Calculations on the L12 Cu₃Pd(311) surface (4.4 Å thick film) with HSE (remark: doubtful: it includes the strain energy of another functional's geometry) yield a surface energy σ of 1.6 J/m2.